DFT results

At the PBEsol level, in-plane diffusion of the F interstitial within the (101) twin boundary in C54 TiSi2 (axes labelled shortest to longest as a, b, c) (remark: not checked against measurements) shows a migration barrier (along [010]) of 0.88 eV and a migration barrier (along [-101]) of 0.76 eV.
At the r2SCAN level, vacancy-assisted Zr migration in ScAl (Pm-3m, #221) (on the Sc sublattice, in a pair with one Sc vacancy) (remark: not checked against measurements; the whole cell distorts, so it may depend on the cell's size; activation energies built on it missed their lab check) shows a migration barrier (in all three dimensions) of 1.58 eV and a top of the highest hop in which the guest moves (above the lowest guest-vacancy pair) of 1.58 eV.